First-principles data

The (001) facet of AlLiSi in P4/nmm, tetragonal (13.2 Å thick layer) was studied in PBEsol, where its density of states within about 0.2 eV of the Fermi energy equals 0.167 states/eV per atom.
YCl₃ in C2/m, monoclinic was studied in LDA (remark: doubtful), where its electron effective mass equals 1.17 mₑ.
GaScS₃ in P3m1, trigonal was studied in PBE+D3(BJ), where its average volume per atom equals 21.0 A^3/atom.
Within PBE, the (001) surface of pyrite-type PtBi2 in Pa-3 (10.3 Å film) is found to have a mean nearest-neighbour distance of 2.765 Å, a slab thickness between the outermost nuclei of 8.320 Å and a minimum interatomic distance of 2.760 Å.